Calculated properties

tetragonal MgP2O6 (space group P4_32_12, no. 96) / DFT-r2SCAN / electronic permittivity: 2.35